wurtzite gallium mononitride (P6_3mc), Mo_Ga center, μ_tot(q = +2) = 1 μB, μ_tot(q = +1) = 2 μB | DFT-HSE06 (remark: such values missed their lab check) | emission FWHM at 0 K for electron capture in charge state +2: 0.47 eV | FWHM at 0 K of the luminescence from hole capture by a centre of charge +1: 0.47 eV
the gas-phase reaction SiMe3(NHEt) → SiHMe3 + HN=CHMe | ωB97M-V//PBE0-D3(BJ) (remark: not checked against measurements) | enthalpy of activation at 298 K (one step): 326.3 kJ mol⁻¹ | ΔG‡ (298 K, 1 bar), one step: 332 kJ mol⁻¹ | ΔG‡ (500 K, 1 bar), one step: 335 kJ mol⁻¹ | ΔG‡ (700 K, 1 bar), one step: 338 kJ mol⁻¹
reaction cyclo[C(CH2CH3)CH2CH2CHCH]* → EtCpH* + H* on Ru(10-11), EtCpH: 1-ethylcyclopentadiene | optB88-vdW//rev-vdW-DF2 (remark: the same calculation in rev-vdW-DF2 missed its lab check) | ETS − EIS, with the adsorbed reactant as initial state: 0.14 eV
one N atom replacing one O atom in amorphous In-Ga oxide (In:Ga atomic ratio 1:2), on a threefold-coordinated O site with Ga neighbors at 1.86, 1.87 and 2.06 Å in the pristine host | HSE06 (relaxed in HSE06) (remark: a learned potential made the glass; not checked against measurements, and a related check on crystals missed; one site in one model) | donor ionization energy (+1/0): 1.22 eV | transition level ε(0/-1) measured down from the CBM: 1.04 eV | transition level ε(+1/-1) measured from the VBM: 1.78 eV | transition level ε(+1/0) measured from the VBM: 1.69 eV | acceptor ionization energy (0/-1): 1.87 eV
dissociation of SiHOCH3* into SiOCH3* and H* on the Si-terminated HfSi(210) surface (lattice parameters b < c < a) | rev-vdW-DF2 (remark: this method missed its lab check) | ETS − EIS, with the adsorbed reactant as initial state: 0.49 eV
CoSi (P213), free-standing 0.43 nm diameter [100] nanowire, 6 atoms per repeat, as Co3Si3, 300 K, current along the wire | DFT-r2SCAN (remark: not checked against measurements; partly reconstructed from the ideal cut; magnetic here, unlike the bulk, perhaps spuriously; functionals differ widely on its moments) | ballistic Landauer conductance: 1.72 G₀ | specific ballistic conductance Gb/A: 0.923 ×10¹⁵ S/m² | ballistic conductance per unit area relative to bulk: 14.1 | electrical conductivity normalized to the bulk value for the same constant relaxation time: 38.8 | majority-spin fraction of the ballistic conductance: 71 %
unsupported 6-cation-layer (001) slab cleaved from ferroelectric o-Hf0.5Zr0.5O2 (Pca21), c is the polar axis, cation planes alternate between Hf and Zr, top and bottom surfaces each gain 1 HCl per cell (26 Å²), face names follow the as-cut polarization | r2SCAN+rVV10 (remark: not checked against measurements; the film left that phase as it relaxed, and what it became depends on the search) | d_1,2 (cation layers numbered from the P+ surface): 2.308 Å | d_2,3 (cation layers numbered from the P+ surface): 2.834 Å | d_3,4 (cation layers numbered from the P+ surface): 2.300 Å | d_4,5 (cation layers numbered from the P+ surface): 2.833 Å | d_5,6 (cation layers numbered from the P+ surface): 2.309 Å
reaction BF(OH)2(g) + e⁻ → BF(OH)⁺(g) + OH(g) + 2e⁻ | ωB97M-V//ωB97X-D3(BJ) (remark: not checked against measurements) | thermochemical threshold at 0 K: 13.86 eV
Cu (single atom) / free-standing pristine 1L 1T-HfS2, at its landing site | r2SCAN+rVV10 (remark: the spin state depends on the k-mesh) | Hirshfeld spin population of Cu, N↑ − N↓: 0.02 μB | total magnetization: 1 μB
Σ29 (520)[001] symmetric tilt grain boundary in fcc Al | r2SCAN + Landauer transport (remark: this method missed its lab check) | ASR (area-specific resistance): 0.366 fΩ m² | mean electron reflectance: 34.3 % | conductance per area from the Landauer formula: 0.9382 ×10¹⁵ S/m²
amorphous Ga-Zn-O with Ga:Zn = 1:5, Ga atom (bonded to 4 O; 3.48 Å from the defect) at interstitial H (charge -1; as H on metal; nearest metals Zn at 1.6 Å, Zn at 1.8 Å, Zn at 1.9 Å, Zn at 3.3 Å and Zn at 3.4 Å) | DFT-r2SCAN (remark: not checked against measurements; a learned potential made the glass; usually not the lowest form at this charge; without the cell's charged background, about 0.2 eV higher per unit of positive charge; with the core hole its sign may differ) | initial-state Ga 1s core-level binding energy shift relative to the Ga average in the defect-free film: -0.36 eV | change in the atom's initial-state Ga 1s binding energy on introducing the defect: 0.07 eV
Al3Sc (Pm-3m), free-standing 1.55 nm diameter [110] nanowire, 64 atoms per repeat, as Al48Sc16 | DFT-r2SCAN | g(EF), electronic density of states per atom at the Fermi level: 0.423 states/(eV atom)
otherwise H-covered Si(001)-2×1, band of the symmetric Si-H stretch of SiH3 bonded to Ge (one mode per cell) at the reacting site after the step SiH3CH3(g) → SiH3* + CH3* (at neighbouring atoms of two dimers in one row (bare Ge and bare Ge)), 2.4 nm² cell | rev-vdW-DF2 (remark: the product may have lower forms) | ν̃_harm: 2127 1/cm
CaF2(111), ligand transfer F* + BCl3 → Cl* + BFCl2, which hands Cl to a top Ca atom (originally bonded to 7 F), 1.52 nm² cell | transition-state theory on ωB97M-V//r2SCAN+rVV10 (remark: r2SCAN+rVV10 missed its lab check on barriers; a lower path may exist; the products lie above the transition state; the saddle may be that of another motion) | lg(k/s⁻¹) at 150 °C, reactant already adsorbed: 8.6 | lg(k/s⁻¹) at 250 °C, reactant already adsorbed: 9.3 | lg(k/s⁻¹) at 350 °C, reactant already adsorbed: 9.8
amorphous In-Ga-O with In:Ga = 1:1, In atom (bonded to 5 O; 2.57 Å from the defect) at interstitial H (charge -1; as a hydroxyl; nearest metals Ga at 2.5 Å, In at 2.6 Å, Ga at 2.8 Å, In at 3.2 Å and In at 3.3 Å) | HSE06 on r2SCAN geometries (remark: such values missed their lab check, which had only other elements; a learned potential made the glass; metals trap two of the electrons, and in HSE06 such forms are almost never as stable as charge +1) | ¹¹⁵In C_Q: -153 MHz
amorphous Ga-Zn-O with Ga:Zn = 5:1, O atom (bonded to 2 Ga and 1 Zn; 3.54 Å from the defect) at interstitial H (charge -1; as H on metal; nearest metals Ga at 1.7 Å, Ga at 2.0 Å, Ga at 2.5 Å, Zn at 2.9 Å and Ga at 3.1 Å) | DFT-r2SCAN (remark: not checked against measurements; a learned potential made the glass; usually not the lowest form at this charge; without the cell's charged background, about 0.2 eV higher per unit of positive charge; with the core hole its sign may differ) | initial-state O 1s core-level binding energy shift relative to the O average in the defect-free film: -0.15 eV | change in the atom's initial-state O 1s binding energy on introducing the defect: 0.05 eV
atomic hydrogen on Pd(111), H coverage 1.7 atoms/nm², lowest-energy site | rev-vdW-DF2 | Δr_max (host atoms): 0.05 Å | host-lattice distortion energy E_dist: 0.02 eV
single gas-phase pair of neutral Ge and Au atoms, state: lowest found, energy reference: free atoms | scalar-relativistic LDA (remark: not checked against measurements) | energy relative to the separated atoms at R = 0.8 Å: 522.8 eV | energy relative to the separated atoms at R = 0.9 Å: 321.7 eV | energy relative to the separated atoms at R = 1 Å: 200.9 eV | energy relative to the separated atoms at R = 1.1 Å: 124.8 eV | energy relative to the separated atoms at R = 1.2 Å: 76.82 eV | energy relative to the separated atoms at R = 1.3 Å: 46.67 eV
the aqueous cleavage of the Si-N bond of Si(OH)3-NH2 (a cluster model of silicon nitride) by F⁻, 3 further explicit waters, etchant at 1 mol/L, associative path | DLPNO-CCSD(T)/CBS//B3LYP-D4 plus ωB97M-V/SMD solvation (remark: this method missed its lab check) | relative Gibbs energy of intermediate 3 (adduct, 25 °C, separated reactants = 0): 9.4 kJ mol⁻¹ | free energy of the Si–N bond-breaking transition state TS4 relative to the isolated reactants at 25 °C: 15.7 kJ mol⁻¹ | ΔG of the product complex vs. separated reactants (25 °C): -21.4 kJ mol⁻¹
substitutional Mo on the Ta site in amorphous Ta4N5, avg. over sites | DFT-r2SCAN (remark: a learned potential made the glass) | q_Bader(Mo): 1.25 e | atoms-in-molecules (AIM) volume of Mo: 13.6 Å³ | on-site magnetic moment of Mo: 0.0 μB | first-neighbour distance of the Mo atom: 2.07 Å
CH3-covered Si-terminated NbSi2(10-12), 1.53 nm² surface supercell | rev-vdW-DF2 (remark: not checked against measurements; the surface itself rearranges; at best metastable in rev-vdW-DF2; may be far too high, as forms that rebuild the surface were set aside) | average E_ads at 11.1 adsorbates/nm², negative for exothermic adsorption: -1.82 eV | average E_ads at 11.7 adsorbates/nm², negative for exothermic adsorption: -1.68 eV
Si2N2O glass, reaction Si-O + NH3 → Si-NH2 + H-O of one molecule with one Si-O bond, scissile bond 1.67 Å, one site picked for low product energy, Si reaction center bound to 2 O and 2 N, departing O bound to 2 Si at 89° from the scissile bond | PBE0-D3(BJ) on r2SCAN+rVV10 geometries (remark: a learned potential made the glass) | computed zone-centre energy gap of the cell prior to the molecule's arrival: 4.96 eV | computed HOMO–LUMO gap of the reactant-complex cell at Γ: 5.04 eV | computed HOMO–LUMO gap of the product cell at Γ: 4.99 eV
the asymmetric 48.2° grain boundary (5 -7 1)/(-1 -1 1) (Σ15) in CsCl-type NiAl | RPBE (remark: not checked against measurements) | GB energy: 1.07 J/m2
Li adsorbed on free-standing single-layer h-BN | DFT-HSE06 (remark: the conduction band edge is a weakly bound state; such values missed their lab check) | donor ionization energy (+1/0): 2.51 eV
non-crystalline SiCN hydrogenated to 21 at.% H (cell formula Si46N32C26H28), reaction Si-N + NH3 → Si-NH2 + H-N of one molecule with one Si-N bond, arithmetic mean across 3 typical bonds | r2SCAN+rVV10 (remark: this method missed its lab check on reaction energies; the glass is a bond-switching model; this glass's gap and easiest reactions may be those of defects; many such bonds gave no path; at some sites the attacked bond doesn't fully break) | overall reaction energy from the free gas molecule and guest-free glass to the product (negative if downhill): 1.49 eV
amorphous InGaZnO4 of low density (5.24 g/cm³), In atom (with a share of the trapped electrons; neighbours O at 2.06, 2.10, 2.24 and 2.60 Å; nearest metal In at 2.78 Å; 4.71 Å from the defect) at interstitial H (charge -1; as a hydroxyl; nearest metals Zn at 2.3 Å, Zn at 2.6 Å, In at 2.9 Å, In at 3.0 Å and In at 3.3 Å) | DFT-r2SCAN (remark: not checked against measurements; a learned potential made the glass; metals trap two of the electrons, and in HSE06 such forms are almost never as stable as charge +1; without the cell's charged background, about 0.2 eV higher per unit of positive charge; with the core hole its sign may differ) | initial-state In 1s core-level binding energy shift relative to the In average in the defect-free film: 0.74 eV | change in the atom's initial-state In 1s binding energy on introducing the defect: -0.37 eV
gaseous MnH(CO)2, name: dicarbonylhydridomanganese | ωB97M-V//ωB97X-D3(BJ) (remark: not checked against measurements; spin-contaminated) | anion vertical detachment energy: 1.77 eV
intermediate in the aqueous cleavage of the Ta-N bond of TaO(OH)2-NHTaO(OH)2 (a cluster model of the oxidised surface of a nitride of Ta) by HO2⁻ (keeping its O-O bond), 3 further explicit waters, etchant at 1 mol/L, a path on which the metal first binds the new group; at this point: with the bond whole and a new group other than water on the metal | B3LYP-D4/C-PCM | Ta–N(leaving group) distance: 2.286 Å
α-cristobalite SiO2(101) surface with 4.9 single silanol groups per nm², band of the O-H stretch of OH bonded to Si (3 modes per cell) at the reacting site before the step O-H* + HfCl4 → O-HfCl3* + HCl, 1.6 nm² supercell | r2SCAN+rVV10 (remark: not checked against measurements) | per-cell infrared absorption intensity for light polarized normal to the surface: 13 km/mol
polar orthorhombic (Pca2_1) Hf0.5Zr0.5O2, Al on 6.25% of cation sites, Si on 3.12% of cation sites, compensating O vacancies on 1.56% of O sites, no applied stress, one quasirandom Zr15Hf14Al2SiO63 supercell, single-domain homogeneous reversal, Pbcm-mediated, O crossing from one side of the cation planes to the other | DFT (LDA) (remark: not checked against measurements; the polar phase is strongly distorted) | barrier height for polarization switching: 151.4 meV per formula unit | energy offset of the reversed-polarization state from the starting state, without dopant migration: 21.6 meV per formula unit | spontaneous polarisation along c, taken as half the switched charge: 79.8 μC cm⁻²
gas-phase reaction InMe2(O2CH) → InMe2 + O2CH | PBE0-D3(BJ) (remark: not checked against measurements) | bond dissociation enthalpy at 298 K: 428.2 kJ mol⁻¹ | reaction entropy at a temperature of 298 K and a pressure of 1 bar: 181 J/(mol K)
a-InGaZnO (In:Ga:Zn = 1:3:2), Ga atom (neighbours O at 1.87, 1.88 and 1.89 Å; H at 1.56 Å; nearest metal Ga at 2.97 Å; 1.56 Å from the defect) at an O vacancy holding two H (charge +1; as two H on metals; the missing O was bonded to 1 In, 1 Ga and 2 Zn; nearest metals Ga at 1.7 Å, Zn at 1.9 Å, Zn at 2.3 Å, In at 2.8 Å and Zn at 3.5 Å) | HSE06 on r2SCAN geometries (remark: a learned potential made the glass; this form is never the stable one in HSE06) | spin-up minus spin-down s-electron count in the atomic PAW sphere: 0.004 electrons | l = 1 projected spin population in the atom's PAW augmentation sphere: 0.006 electrons | d component of the site-projected spin magnetisation (PAW sphere): 0.002 electrons